Computed values

Calculations on ZnO in the flat-layer P6_3/mmc-type hexagonal structure (planarity imposed), cation sites 8.33% occupied by In and 4.17% vacant for charge neutrality (stress-free, one quasi-random Zn42In4O48 cell) with r2SCAN+rVV10 (remark: not checked against measurements) yield an energy relative to the wurtzite phase of 65.4 meV per formula unit.
Calculations on cleavage fracture on (001) planes in RuO$_{2}$ (ruthenium oxide) (P4$_{2}$/mnm) (rutile-type structure, cut between atomic planes 1.55 Å apart, with Ru and O outermost on both sides) with r2SCAN (remark: not checked against measurements) yield a relaxed work of separation (both faces together, in the 1×1 cell) of 3.98 J/m².
Calculations on a bilayer of GaSe-type GaInS2 (S-In-Ga-S from the bottom) on PtSe2 in AbC AbbA stacking (sites lettered from the bottom, anions in capitals, strained to a common lattice) with rev-vdW-DF2 with spin-orbit coupling (remark: not checked against measurements) yield a valence band maximum relative to the vacuum above (at 0.28 of the way from Γ to K) of -5.249 eV, a share of the valence band maximum on layer 1 from the bottom of 83 %, a share of the valence band maximum on layer 2 from the bottom of 17 %, a conduction band minimum relative to the vacuum above (at Γ) of -4.372 eV, a share of the conduction band minimum on layer 1 from the bottom of 8 % and a share of the conduction band minimum on layer 2 from the bottom of 92 %.
Calculations on bismuth substituting for aluminum in In<sub>3</sub>AlAs<sub>4</sub> (indium aluminum arsenide) (P-43m, no. 215) (ordered alloy) with DD-RSH-CAM yield a zero phonon line (hole capture at charge 0) of 0.75 eV, a relaxation energy (hole capture at charge 0) of 0.13 eV, a mean phonon energy (hole capture at charge 0) of 22 meV, a lower bound on the Huang Rhys factor (hole capture at charge 0) of 5.8, a classical barrier to nonradiative capture (hole capture at charge 0) of 0.78 eV and an emission peak if radiative (hole capture at charge 0) of 0.62 eV.
Calculations on Nb on Si's site in β-Si3N4 (P63/m) (charge 0, spin 1/2, about Cs symmetry, nucleus: Si with 4 N at 1.69 to 1.77 Å, 2.97 Å from the atom with the most spin) with HSE06 yield a net spin on the atom (in its Voronoi cell) of 0.010 electrons, a net s spin on the atom (in its PAW sphere) of 0.004 electrons, a net p spin on the atom (in its PAW sphere) of 0.003 electrons and a net d spin on the atom (in its PAW sphere) of 0.003 electrons.
With PBEsol on HSE06 geometries, we obtain for the Y–O complex (YAl–ON) in w-aluminium nitride (charge 0, spin 1/2, about C1 symmetry, nucleus: Al with 3 N at 1.90 to 1.92 Å and 1 O at 2.01 Å, with the most spin) (remark: this charge is never the stable one; the isotropic part lacks core polarization) an isotropic ²⁷Al hyperfine coupling a of 217 MHz and an axial ²⁷Al hyperfine coupling b (A∥ = a + 2b) of 16.4 MHz.
Calculations on the reaction (O)2Ti(NMe2)2* + H2O → (O)2Ti(NMe2)(OH)* + HNMe2 (co-reactant's ligand exchange; following O-H* + Ti(NMe2)4 → O-Ti(NMe2)3* + HNMe2 and then O-H* + O-Ti(NMe2)3* → (O)2Ti(NMe2)2* + HNMe2; the grafted Ti is bonded to two O of the surface) on hydroxylated anatase TiO$_{2}$(001) with 4.7×10¹⁴ cm⁻² terminal OH groups (1.28 nm² cell) with transition-state theory on RPBE//r2SCAN+rVV10 (remark: r2SCAN+rVV10 missed its lab check on barriers; the starting fragment isn't quite the equation's) yield a log10 of the rate of crossing the barrier in s⁻¹ (from the gas at 1 Torr, per free site, 100 °C) of -7.0, a log10 of the rate of crossing the barrier in s⁻¹ (from the gas at 1 Torr, per free site, 200 °C) of -5.4, a log10 of the rate of crossing the barrier in s⁻¹ (from the gas at 1 Torr, per free site, 300 °C) of -4.4 and a log10 of the rate of crossing the barrier in s⁻¹ (from the gas at 1 Torr, per free site, 400 °C) of -3.6.
With r2SCAN, we obtain for an O atom (bonded to 4 Zn; 3.00 Å from the defect) at interstitial H (charge +1; as a hydroxyl; nearest metals Zn at 2.3 Å, Zn at 2.4 Å, Zn at 2.6 Å, Zn at 2.7 Å and Zn at 2.8 Å) in a-InZnO (In:Zn = 1:5) (remark: such values missed their lab check; a learned potential made the glass; includes a lasting rearrangement of the glass) a quadrupole coupling C_Q of ¹⁷O of -2.06 MHz and a field-gradient asymmetry η of 0.48.
With BEEF-vdW on rev-vdW-DF2 geometries, we obtain for an ordered monolayer of the thiol C7H8S (R-SH → RS* + ½ H2, R = benzyl) on bare Ir(111) surface (3.93 molecules per nm², 2 per cell) (remark: not checked against measurements; a thicker slab probably binds a little more strongly) a reaction energy per molecule (from the uncoated surface and the gas, negative if favourable) of -1.65 eV.
Calculations on the F–P complex ($\mathrm{F_{i}}$–$\mathrm{P_{N}}$) in wurtzite gallium(III) nitride (charge +1, Cs symmetry, atom: the defect's P, with 1 F and 3 Ga as neighbours) with r2SCAN yield a single-atom (Einstein) wavenumber (stiffest axis, with all other atoms held) of 492 cm-1, a single-atom (Einstein) wavenumber (middle axis, with all other atoms held) of 432 cm-1 and a single-atom (Einstein) wavenumber (softest axis, with all other atoms held) of 392 cm-1.
Calculations on the etch step (*Ge)(*GeH)GeBr2 + Br2(g) → (*Ge)GeBr3 + *GeHBr (Br2 breaking the Ge-Ge chain bond; once the site has reacted with 1 HBr) on (110) surface of germanium with one H atop every top-layer Ge atom (1.36 nm² cell) with rev-vdW-DF2//r2SCAN+rVV10 (remark: not checked against measurements; other bonds change too) yield a reaction energy (from the separated reactants to the product) of -2.01 eV.
Calculations on the reaction Si2H6(g) → SiH3* + SiH3* (dissociative adsorption) at the two atoms of one dimer (bare As and bare As) on clean AlAs(001) c(4×4)β (the dimer is the middle one of its block, 1.28 nm² cell) with r2SCAN+rVV10 yield a zero-point correction to the activation barrier (from the adsorbed state) of -0.02 eV, a zero-point correction to the transition-state energy (relative to the separated reactants) of 0.00 eV and a zero-point correction to the adsorption energy before reaction of 0.02 eV.
Calculations on interstitial O near the interface of SiO2 on the polar faces of 4H-SiC (0.3 Å into the 4H-SiC from interface 1, the Si face, (0001), of 4H-SiC against SiO2, bonded to 1 C + 1 Si at charge 0, bonded to 2 Si at charge -2) with HSE06 (remark: one site in one model; one charge is only metastable; its rebonding leaves an atom further out short of a bond; this method missed its lab check) yield a transition level above valence band of 4H-SiC (0/-1) of 3.37 eV, a transition level below conduction band of 4H-SiC (0/-1) of -0.23 eV, a transition level above valence band of amorphous SiO2 (0/-1) of 5.55 eV and a transition level below conduction band of amorphous SiO2 (0/-1) of 1.92 eV.
With rev-vdW-DF2 on r2SCAN+rVV10 geometries, we obtain for one H2 molecule on free-standing monolayer 1H-MoS2 with two neighbouring S vacancies in the upper face (remark: r2SCAN+rVV10 missed its lab check on the few such cases measured; one such state, which may not be the lowest) an energy relative to the free gas (dissociated and chemisorbed) of -0.71 eV.
Calculations on an O atom (bonded to 1 In and 2 Ga; 3.91 Å from the defect) at interstitial H (charge +1; as a hydroxyl; nearest metals Ga at 2.3 Å, Ga at 2.6 Å, Ga at 2.8 Å, Ga at 2.8 Å and Ga at 2.8 Å) in a-InGaO (In:Ga = 1:5) with HSE06 on r2SCAN geometries (remark: such values missed their lab check; a learned potential made the glass) yield a quadrupole coupling C_Q of ¹⁷O of 7.00 MHz.
With rev-vdW-DF2, we obtain for HCHO adsorbate on Rh(111) predosed with 1.3 hfac per square nanometre (1.57 nm² cell, hfac: hexafluoroacetylacetonate) a shortest bond from adsorbate C to surface Rh of 2.08 Å, a shortest bond from adsorbate O to surface Rh of 2.14 Å, a C-H bond length within the adsorbate of 1.10 Å and a C-O bond length within the adsorbate of 1.38 Å.
With LAK on r2SCAN geometries, we obtain for a Zn atom (bonded to 5 O; to 4 O without the defect; 2.51 Å from the defect) at interstitial H (charge -1; as a hydroxyl; nearest metals Zn at 2.4 Å, Zn at 2.5 Å, Ga at 2.9 Å, Ga at 3.2 Å and In at 3.3 Å) in amorphous oxide with a metal composition of In:Ga:Zn = 3:1:2 (remark: such values missed their lab check; a learned potential made the glass; it may ionize in a larger cell; metals trap two of the electrons, and in HSE06 such forms are almost never as stable as charge +1; includes a lasting rearrangement of the glass) a quadrupole coupling C_Q of ⁶⁷Zn of 25.8 MHz.
Calculations on the band of the symmetric N-H stretch of NH2 bonded to Si (2 modes per cell) at the reacting site after the step N-H* + HfCl4 → N-HfCl3* + HCl on NH$_{2}$-functionalized (101) face of α-cristobalite SiO$_{2}$ (4.9 groups/nm²) (1.6 nm² cell) with PBEsol (remark: such values missed their lab check in r2SCAN+rVV10; one of several forms of this termination; the product may have lower forms) yield a harmonic wavenumber (intensity-weighted mean) of 3389 cm-1.
With r2SCAN with a full core hole, we obtain for an O atom (of a hydroxyl; neighbours In at 2.09 Å (which has 5 O), In at 2.28 Å (6 O); H at 0.977 Å; 0.98 Å from the defect) at interstitial H (charge +1; as a hydroxyl; nearest metals In at 2.4 Å, In at 2.6 Å, Ga at 2.7 Å, In at 3.1 Å and In at 3.3 Å) in amorphous oxide with a metal composition of In:Ga:Zn = 2:2:1 (1 eV broadening, energy scale calibrated to ZnO's measured peak) (remark: such values missed their lab check; a learned potential made the glass; includes a lasting rearrangement of the glass) an onset of the O K-edge absorption (where the cross-section reaches 0.25 Mb) of 532.53 eV, a centroid of the O K-edge absorption (over 528 to 548 eV) of 539.37 eV, a peak energy of the O K-edge absorption (1st of 3 peaks) of 534.9 eV, a peak energy of the O K-edge absorption (2nd of 3 peaks) of 538.4 eV and a peak energy of the O K-edge absorption (3rd of 3 peaks) of 547.0 eV.
Calculations on aqueous [Sb(C6H4O2)(OH)4]⁻ (octahedral, singlet, ligand bound by 2 phenolic O; ligand, in any protonation state: catecholate) with B3LYP-D4/C-PCM with no outer waters yield a O-H bond length of the most positive H of 0.971 Å, a zero-point energy of 366.1 kJ/mol and a coordination number of Sb of 6.
Calculations on interstitial Li in Pb2ZrTiO6 (R3m) with r2SCAN (remark: this charge state isn't settled) yield a distance from the Li atom to its nearest neighbour, O (charge 0) of 1.98 Å.
Calculations on Si migration by the vacancy mechanism in IrAl (Pm-3m) (on Ir's site, paired with a vacancy of Ir) with optB86b-vdW on r2SCAN geometries (remark: the same calculation in r2SCAN missed its lab check; an upper bound) yield an activation energy of diffusion at a fixed vacancy concentration of 3.59 eV.
With r2SCAN+rVV10, we obtain for the reaction Si-N + HBr → Si-Br + H-N of one molecule with one Si-N bond in amorphous SiOCN with 11% H (modelled as Si40O40N18C10H14) (at one 1.73 Å bond picked as typical, with the attacked Si bonded to 3 O and 1 N, and the leaving N to 3 Si at angles of 115° and 122° to the bond) (remark: this method missed its lab check on reaction energies; the glass is a bond-switching model) a reaction energy (from the free gas and the empty glass, negative if favourable) of 0.59 eV.
Calculations on a Ga atom (bonded to 4 O; to 5 O without the defect; 3.54 Å from the defect) at interstitial H (charge +1; as a hydroxyl; nearest metals Ga at 2.4 Å, In at 2.6 Å, In at 2.7 Å, In at 2.8 Å and In at 3.1 Å) in a-InGaO (In:Ga = 3:1) with r2SCAN (remark: such values missed their lab check; a learned potential made the glass; the sign means little, as η is near 1) yield a quadrupole coupling C_Q of ⁷¹Ga of 9.1 MHz and a field-gradient asymmetry η of 0.99.
With G0W0@ωB97X-D3(BJ)//ωB97X-D3(BJ), we obtain for gaseous Sb(NH2)3 (name: triamidoantimony) a binding energy of occupied level 1 (counted from the highest, with levels of like energy grouped) of 8.9 eV.
With rev-vdW-DF2, we obtain for the cleavage reaction Si$_{2}$H$_{6}$(a) → 2 SiH$_{3}$(a) on the (CH$_{3}$)$_{3}$CN-covered Mo(110) facet (1.7 (CH$_{3}$)$_{3}$CN per square nanometre) (1.75 nm² cell) (remark: this method missed its lab check on clean surfaces' barriers; the path may rise further; only an estimate, as no saddle converged; further bonds break past the saddle) an energy of the transition state relative to the gas-phase reactant of 0.14 eV.
With r2SCAN, we obtain for a single Co impurity atom in densified SiO$_{2}$ glass (charge +3, mean over cells' lowest sites) (remark: this method missed its lab check; the glass is a bond-switching model; charge or spin leaves the guest in some cells) a distance from Co to its nearest atom of 1.89 Å.
Calculations on a C atom (bonded to 2 H, C and Ga, and to Al of the surface) of intact adsorbed GaEt3 on amorphous Al$_{2}$O$_{3}$ bearing 7.2 fluorine atoms per square nanometer (coverage 0.90 per nm²) with r2SCAN on r2SCAN+rVV10 geometries (remark: one small patch, and a learned potential made the glass; the surface is metastable, as it has a lower form; a bond of the surface opens) yield a Bader charge of C (ground state) of -0.72 e, a Bader charge of C (with the core hole, counting its charge) of -1.35 e and an adsorbate's gain of Bader electrons with the core hole (which overstates the charge transfer) of 0.15.
With r2SCAN, we obtain for B on Mg's site next to F on O's site in MgO (Fm-3m) (charge 0, Cs symmetry, local vibrational mode: the highest of 2) a share of the mode's kinetic energy (on the defect's B) of 0.69, a share of the mode's kinetic energy (on an O 1.47 Å from the defect's B, the higher in share of 2 such) of 0.15, a share of the mode's kinetic energy (on an O 1.47 Å from the defect's B, the lower in share of 2 such) of 0.13 and an angle of the motion from a ⟨111⟩ direction (for the defect's B) of 14 degrees.
With PBEsol on r2SCAN+rVV10 geometries, we obtain for a shorted capacitor of tetragonal (P4mm) BaTiO3 (001) between Pt(001) electrodes (17 cation planes thick, ending in BaO, fcc Pt strained to fit the film, abrupt single-domain model, with Ca in place of all the outermost cations at its top interface, polarized away from the top interface) (remark: not checked against measurements) a shift of the top interface's electron barrier from the stoichiometric interface's of 0.29 eV.
With RPBE//rev-vdW-DF2, we obtain for the reaction TiCpCl3* → TiCl3* + (Cp)* on Al-terminated Al3Ti(110) precovered with 5.0 C2H5 per nm² (1.4 nm² cell) (remark: the program warned about an electronic state; the layer rearranges into a higher form than its reference, and a lower one may exist; a lower path, on which other bonds change too, may exist; it binds differently on the clean surface; the clean surface's value is doubtful) an energy of the transition state less that on the clean surface, both relative to the gas of 4.08 eV.
Calculations on CoFe (equiatomic cobalt-iron) (Pm-3m) (in tension along [100], other stresses relaxed) with PBEsol yield a volume change (at 1% tensile strain) of 0.2 %, a volume change (at 2.5% tensile strain) of 0.6 %, a volume change (at 5% tensile strain) of 1.1 %, a volume change (at 7.5% tensile strain) of 1.4 %, a volume change (at 10% tensile strain) of 1.5 % and a volume change (at 11.2% tensile strain) of 1.5 %.